## monoclinic Hf3Zr2S9Te (space group Cm, no. 8), isolated sheet, 2-layer stack
TM results
remark: doubtful
ionization potential: 5.31 eV

## tetragonal Fe13Co2Pt (space group P4/mmm, no. 123)
HSE06 results
density of states within about 0.4 eV of the Fermi level: 0.362 states/eV per atom
spin polarisation near the Fermi level: -41.96 %
largest spin moment on one atom: 3.114 μB

## tetragonal TiAl3 (space group I4/mmm, no. 139)
r²SCAN+D3(BJ)+SOC results
density of states within about 0.4 eV of the Fermi level: 0.349 states/eV per atom

## Sc2Te3 (space group R-3)
vdW-DF3-opt1 results
theoretical smallest direct gap: 0.426 eV